{"compound": "isolated slab with 12 metal-atom layers built from bulk ferroelectric Pca21 ZrO2 in the (010) orientation", "system": "bulk polarization along c, pristine surfaces", "method": "r2SCAN+rVV10", "remark": "not checked against measurements", "cation layer 1–2 spacing (surface layer = 1, avg. of both sides) [Å]": 2.277, "cation layer 2–3 spacing (surface layer = 1, avg. of both sides) [Å]": 2.711, "cation layer 3–4 spacing (surface layer = 1, avg. of both sides) [Å]": 2.350, "cation layer 4–5 spacing (surface layer = 1, avg. of both sides) [Å]": 2.706, "cation layer 5–6 spacing (surface layer = 1, avg. of both sides) [Å]": 2.359, "cation layer 6–7 spacing (surface layer = 1, avg. of both sides) [Å]": 2.705}
{"compound": "unsupported (001) nanosheet comprising 4 cationic layers of t-HfO2 (P42/nmc)", "system": "indexing cell: 3.6 × 3.6 × 5.2 Å, in-plane lattice: relaxed, reference area: as cut, surfaces: bare", "method": "r2SCAN+rVV10", "remark": "not checked against measurements; the film left that phase as it relaxed, and what it became depends on the search", "cation layer 1–2 spacing (surface layer = 1, avg. of both sides) [Å]": 2.434, "cation layer 2–3 spacing (surface layer = 1, avg. of both sides) [Å]": 2.750}
{"compound": "a free-standing (111) film of 4 cation layers cut from polar orthorhombic (Pca21) Hf0.5Zr0.5O2", "system": "polar axis c, Hf and Zr in alternate planes, with 1 × (F⁻ added on the positive face and O replaced by F on the negative face) per 45 Å² cell", "method": "r2SCAN+rVV10", "remark": "not checked against measurements", "vertical distance from cation layer 1 to cation layer 2, counted from the surface with positive bound charge [Å]": 2.953, "vertical distance from cation layer 2 to cation layer 3, counted from the surface with positive bound charge [Å]": 2.948, "vertical distance from cation layer 3 to cation layer 4, counted from the surface with positive bound charge [Å]": 2.936}
{"compound": "free-standing (0001) film of 4 cation layers cut from hexagonal (P-3m1) La2O3", "system": "5 H2O adsorbed per side per 53 Å², (2×2) surface unit cell, indices of the 3.9 × 3.9 × 6.1 Å bulk cell", "method": "r2SCAN+rVV10", "remark": "not checked against measurements; the film left that phase as it relaxed, and what it became depends on the search; the phase may yet survive in DFT", "cation layer 1–2 spacing (surface layer = 1, avg. of both sides) [Å]": 3.413, "cation layer 2–3 spacing (surface layer = 1, avg. of both sides) [Å]": 3.131}
{"compound": "freestanding TiO2 thin film with (001) surfaces and 6 cation layers derived from the orthorhombic α-PbO2-type structure (Pbcn)", "system": "indices based on a 4.5 × 5.5 × 4.9 Å unit cell, bare surfaces", "method": "r2SCAN+rVV10", "remark": "not checked against measurements", "cation layer 1–2 spacing (surface layer = 1, avg. of both sides) [Å]": 2.364, "cation layer 2–3 spacing (surface layer = 1, avg. of both sides) [Å]": 2.504, "cation layer 3–4 spacing (surface layer = 1, avg. of both sides) [Å]": 2.404}
{"compound": "freestanding MgO thin film with (110) surfaces and 10 cation layers derived from the Fm-3m rocksalt structure", "system": "(2×2) surface cell of 50 Å², 5 H2O adsorbed per side", "method": "r2SCAN+rVV10", "remark": "not checked against measurements", "cation layer 1–2 spacing (surface layer = 1, avg. of both sides) [Å]": 1.552, "cation layer 2–3 spacing (surface layer = 1, avg. of both sides) [Å]": 1.453, "cation layer 3–4 spacing (surface layer = 1, avg. of both sides) [Å]": 1.492, "cation layer 4–5 spacing (surface layer = 1, avg. of both sides) [Å]": 1.476, "cation layer 5–6 spacing (surface layer = 1, avg. of both sides) [Å]": 1.485}
{"compound": "freestanding rutile-type SnO2 (P42/mnm) nanosheet with (100) faces and a thickness of 3 cation layers", "system": "clean slab", "method": "r2SCAN+rVV10", "remark": "not checked against measurements", "cation layer 1–2 spacing (surface layer = 1, avg. of both sides) [Å]": 2.398}
{"compound": "free-standing (110) film of 7 cation layers cut from zinc blende (F-43m) ZnO", "system": "indices based on a 4.5 × 4.5 × 4.5 Å unit cell, bare surfaces", "method": "r2SCAN+rVV10", "remark": "not checked against measurements", "cation layer 1–2 spacing (surface layer = 1, avg. of both sides) [Å]": 1.330, "cation layer 2–3 spacing (surface layer = 1, avg. of both sides) [Å]": 1.673, "cation layer 3–4 spacing (surface layer = 1, avg. of both sides) [Å]": 1.590}
{"compound": "free-standing Al2O3(001) (θ parent phase, C2/m, thickness of 6 cation layers)", "system": "indexed on a 11.8 × 2.9 × 5.6 Å cell, 2×1 cell, with 2 × (O replaced by NH) on each face per 34 Å² cell", "method": "r2SCAN+rVV10", "remark": "not checked against measurements", "cation layer 1–2 spacing (surface layer = 1, avg. of both sides) [Å]": 2.627, "cation layer 2–3 spacing (surface layer = 1, avg. of both sides) [Å]": 2.829, "cation layer 3–4 spacing (surface layer = 1, avg. of both sides) [Å]": 2.603}
{"compound": "a free-standing (001) film of 3 cation layers cut from α-PbO2-type (Pbcn) GeO2", "system": "indexed on a 4.3 × 5.3 × 4.8 Å cell, bare", "method": "r2SCAN+rVV10", "remark": "not checked against measurements; it may have no barrier to the lower form; only metastable", "cation layer 1–2 spacing (surface layer = 1, avg. of both sides) [Å]": 2.439}
{"compound": "a free-standing (0001) film of 6 cation layers cut from layered hexagonal (P63/mmc) GaN", "system": "indexed on a 3.3 × 3.3 × 4.7 Å cell, bare", "method": "r2SCAN+rVV10", "remark": "not checked against measurements", "cation layer 1–2 spacing (surface layer = 1, avg. of both sides) [Å]": 2.252, "cation layer 2–3 spacing (surface layer = 1, avg. of both sides) [Å]": 2.367, "cation layer 3–4 spacing (surface layer = 1, avg. of both sides) [Å]": 2.334}
{"compound": "freestanding AlN thin film with (100) surfaces and 4 cation layers derived from the Fm-3m rocksalt structure", "system": "clean slab", "method": "r2SCAN+rVV10", "remark": "not checked against measurements", "cation layer 1–2 spacing (surface layer = 1, avg. of both sides) [Å]": 1.979, "cation layer 2–3 spacing (surface layer = 1, avg. of both sides) [Å]": 2.032}